polar Pca2₁ HfO2 with cation-site fractions of 12.5% La and 12.5% Ta, 0 GPa, one Hf24La4Ta4O64 quasirandom supercell, spatially uniform +P to −P switching, cross-plane oxygen motion through Pbcm by r2SCAN+rVV10 (remark: the polar phase is strongly distorted) => volume per cation site (at the transition state) 33.93 Å³, theoretical band gap (at the transition state) 3.8 eV
amorphous InGaZnO4 quenched at 270 K/ps, Ga atom (bonded to 4 O; 3.89 Å from the defect) at an O vacancy (charge 0; the missing O was bonded to 2 In and 1 Ga; nearest metals Ga at 1.6 Å, In at 1.7 Å, In at 2.5 Å, In at 3.5 Å and In at 3.5 Å) by LAK on r2SCAN geometries (remark: such values missed their lab check; a learned potential made the glass; the sign means little, as η is near 1) => quadrupole coupling C_Q of ⁷¹Ga 17.6 MHz
ionizing collision of an electron with a free RuHF3 molecule producing RuF3 + H⁺ + 2e by B2GP-PLYP-D3(BJ)//ωB97X-D3(BJ) (remark: not checked against measurements; a ground state's spin is unsure) => thermochemical threshold energy at 0 K 15.80 eV
zincblende Si0.5Ge0.5, H interstitial defect next to a Si-site vacancy, an ordered alloy, charge -1, spin 1, about C3v symmetry, nucleus: Si with 4 Ge at 2.40 Å, 6.14 Å from the atom with the most spin, mean of 3 alike by HSE06 (remark: the isotropic part lacks core polarization) => principal ²⁹Si hyperfine value (smallest in size) -3.30 MHz, principal ²⁹Si hyperfine value (middle in size) -3.49 MHz, principal ²⁹Si hyperfine value (largest in size) -5.41 MHz
the gas-phase abstraction Ru(CH2CHCHCH2)(PhEt) + H → Ru(cyclo[C(CH2CH2)CHCHCHCHCH])(CH2CHCHCH2) + H2, PhEt: ethylbenzene by PBE0-D3(BJ)//ωB97X-D3(BJ) (remark: the same calculation in ωB97M-V missed its lab check on activation energies) => activation enthalpy at 298 K (from separated reactants, doublet path) 26.3 kJ/mol
NH3 adsorbed on α-cristobalite SiO2(101) with 2.4 –OSi(CH3)3 and 2.4 –OH per nm², not dissociated, surface concentration 0.61E14 cm-2 by CCSD(T)-corrected RPA+rSE//r2SCAN+rVV10 (remark: not checked against measurements; one of several forms of this termination) => adsorption energy (negative if bound) -0.68 eV
an antiparallel bilayer of PtSe2 in AbC CbA stacking, under a vertical pressure of 2 GPa, sites lettered from the bottom, anions in capitals by r2SCAN+rVV10 (remark: not checked against measurements) => energy (enthalpy) relative to AbC AcB stacking 231.20 meV per unit cell, interlayer spacing between the facing atomic planes 3.531 Å
decomposition of adsorbed Ru(PF2)2(PF3) to adsorbed Ru(PF2)(PF3) and adsorbed PF2 on the Ru(0001) surface by RPBE//rev-vdW-DF2 (remark: this method puts whole depositions too far uphill; a ligand is bound by another atom than usual) => reaction energy (each species adsorbed separately) 0.12 eV
amorphous In-Ga oxide (In:Ga = 1:1), In atom (neighbours O at 2.09, 2.14, 2.14, 2.18 and 2.24 Å; nearest metal In at 3.05 Å; 2.13 Å from the defect) at an O vacancy (charge +2; the missing O was bonded to 2 In and 1 Ga; nearest metals In at 2.1 Å, Ga at 2.5 Å, In at 2.6 Å, In at 3.2 Å and In at 3.3 Å) by r2SCAN (remark: not checked against measurements; a learned potential made the glass; includes a lasting rearrangement of the glass; without the cell's charged background, about 0.2 eV higher per unit of positive charge; with the core hole its sign may differ) => initial-state In 1s binding-energy shift (relative to its element's mean in the defect-free film) 0.57 eV, initial-state In 1s binding-energy shift (relative to the same atom without the defect) 0.72 eV
the reaction SiClI* → SiCl* + I* on Ni-terminated δ-Ni2Si(100) (axes b < a < c) by harmonic transition-state theory on optB88-vdW//rev-vdW-DF2 (remark: the same calculation in rev-vdW-DF2 missed its lab check on barriers; an adsorbate has partly split; the saddle has no imaginary mode on a rigid slab) => log10 of the forward rate constant in s⁻¹ (200 °C) 8.7, log10 of the forward rate constant in s⁻¹ (300 °C) 9.4, log10 of the forward rate constant in s⁻¹ (400 °C) 9.9
low-k organosilicate glass (SiCOH) with a 1:1 CH3:Si ratio (Si22C22O33H66 supercell), reaction Si-O + H2 → Si-H + H-O of one molecule with one Si-O bond, min. found across such bonds by r2SCAN on r2SCAN+rVV10 geometries (remark: the same calculation in r2SCAN+rVV10 missed its lab check on reaction energies; the glass is a bond-switching model) => reaction energy (from the free gas and the empty glass, negative if favourable) 0.88 eV
In and Gd co-doped wurtzite AlN (16.7% and 16.7% of cation sites, respectively), cell and ions relaxed to zero stress, single Al32In8Gd8N48 SQS cell by r2SCAN+rVV10 (remark: this method missed its lab check) => electromechanical coupling kt² 7.2 %